At the rev-vdW-DF2 level, the reaction CoCp(CO)2(g) + 2 SiH2Cl2(g) → CoSi2(s) + 5/2 C2H2(g) + 2 CO(g) + 4 HCl(g) (remark: this method missed its lab check, putting depositions too far uphill) shows a reaction energy (electronic) of 8.40 eV, a Gibbs free energy change at 200 °C for gaseous reactants and products each at 1 bar of 4.28 eV, a Gibbs free energy change at 300 °C for gaseous reactants and products each at 1 bar of 3.51 eV and a Gibbs free energy change at 400 °C for gaseous reactants and products each at 1 bar of 2.73 eV.

According to optB88-vdW//rev-vdW-DF2, the reaction 9 ZrSi2(s) + Zr(N(CH3)2)3Cp(g) → 7 ZrSi(s) + 11 SiC(s) + 3 ZrN(s) + 23/2 H2(g) (remark: this method missed its lab check, putting depositions too far uphill) has a reaction energy (electronic) of -9.44 eV, a Gibbs free energy change at 200 °C for gaseous reactants and products each at 1 bar of -16.73 eV, a Gibbs free energy change at 300 °C for gaseous reactants and products each at 1 bar of -17.73 eV and a Gibbs free energy change at 400 °C for gaseous reactants and products each at 1 bar of -18.74 eV.

According to r2SCAN+rVV10//rev-vdW-DF2, the reaction W(CO)6(g) + chd(g) → W(s) + C6H6(g) + 1/2 CHCCHCHCCH(g) + 3 CO2(g) (chd: 1,3-cyclohexadiene) (remark: this method missed its lab check, putting depositions too far uphill) has a reaction energy (electronic) of -0.19 eV, a Gibbs free energy change at 200 °C for gaseous reactants and products each at 1 bar of -1.61 eV, a Gibbs free energy change at 300 °C for gaseous reactants and products each at 1 bar of -1.89 eV and a Gibbs free energy change at 400 °C for gaseous reactants and products each at 1 bar of -2.18 eV.

At the r2SCAN+rVV10//rev-vdW-DF2 level, the reaction 19 TaN(s) + Ta(N(CH3)2)5(g) → 4 Ta5N6(s) + 5/2 C(s) + 15/2 CH4(g) (remark: this method missed its lab check, putting depositions too far uphill) shows a reaction energy (electronic) of -8.12 eV, a Gibbs free energy change at 200 °C for gaseous reactants and products each at 1 bar of -13.24 eV, a Gibbs free energy change at 300 °C for gaseous reactants and products each at 1 bar of -14.14 eV and a Gibbs free energy change at 400 °C for gaseous reactants and products each at 1 bar of -15.01 eV.

At the r2SCAN+rVV10//rev-vdW-DF2 level, the reaction 1/2 [ScBr3]2(g) + 4 SiHCl3(g) → ScSi(s) + 3 SiBrCl3(g) + 1/2 H2(g) + 3 HCl(g) (remark: this method missed its lab check, putting depositions too far uphill) shows a reaction energy (electronic) of 4.04 eV, a Gibbs free energy change at 200 °C for gaseous reactants and products each at 1 bar of 2.94 eV, a Gibbs free energy change at 300 °C for gaseous reactants and products each at 1 bar of 2.72 eV and a Gibbs free energy change at 400 °C for gaseous reactants and products each at 1 bar of 2.51 eV.

According to RPBE//rev-vdW-DF2, the reaction 1/2 [Cu(iPr-amd)]2(g) → Cu(s) + 1/2 HiPr-amd(g) + 1/2 CH3CH(CH3)NC(CH3)NC(CH3)CH3(g) (HiPr-amd: N,N'-diisopropylacetamidine, iPr-amd: N,N'-diisopropylacetamidinate) (remark: this method missed its lab check, putting depositions too far uphill) has a reaction energy (electronic) of -0.32 eV, a Gibbs free energy change at 200 °C for gaseous reactants and products each at 1 bar of -0.89 eV, a Gibbs free energy change at 300 °C for gaseous reactants and products each at 1 bar of -1.00 eV and a Gibbs free energy change at 400 °C for gaseous reactants and products each at 1 bar of -1.11 eV.

At the RPBE//rev-vdW-DF2 level, the reaction NiCp2(g) + HCHO(g) → Ni(s) + 2 CpH(g) + CO(g) (remark: this method missed its lab check, putting depositions too far uphill) shows a reaction energy (electronic) of -0.60 eV, a Gibbs free energy change at 200 °C for gaseous reactants and products each at 1 bar of -1.35 eV, a Gibbs free energy change at 300 °C for gaseous reactants and products each at 1 bar of -1.50 eV and a Gibbs free energy change at 400 °C for gaseous reactants and products each at 1 bar of -1.64 eV.

According to r2SCAN+rVV10//rev-vdW-DF2, the reaction Ni(iPr-amd)2(g) + 2 Al(CH3)2Cl(g) + 1/2 H2(g) → NiAl(s) + Al(CH3)Cl2(g) + 2 CH3CH(CH3)NC(CH3)NC(CH3)CH3(g) + 3 CH4(g) (iPr-amd: N,N'-diisopropylacetamidinate) (remark: this method missed its lab check, putting depositions too far uphill) has a reaction energy (electronic) of -2.28 eV, a Gibbs free energy change at 200 °C for gaseous reactants and products each at 1 bar of -4.01 eV, a Gibbs free energy change at 300 °C for gaseous reactants and products each at 1 bar of -4.35 eV and a Gibbs free energy change at 400 °C for gaseous reactants and products each at 1 bar of -4.69 eV.